DFT results

Y4Ni2TlGe4 (C2/m) / r²SCAN / heat of formation: -0.81 eV/atom
intermetallic Ba2In (Pnma, #62) / r²SCAN / V/N: 44.7 A^3/atom
BiHg3Br3 (bismuth mercury bromide) (P31m, #157) / r²SCAN+D4 / V/N: 32.0 A^3/atom
Rb2PdAu2(CN)4 (C2/c, #15) / r²SCANh / total magnetic moment per atom: 0.00 Bohr magnetons per atom
CaBe2N2 (calcium beryllium nitride) (Fddd, #70) / GGA-PBE / bulk modulus B: 158 GPa
intermetallic Cs5AuSn4 (P-1, #2) / HSE / calculated minimum direct band gap: 1.18 eV
MgMnF4 (magnesium manganese fluoride) (I4_1md, #109) / r²SCAN+U+rVV10 / total magnetic moment per atom: 0.00 Bohr magnetons per atom
KTiO(BO3) (P3, #143) / r²SCAN / V/N: 13.0 A^3/atom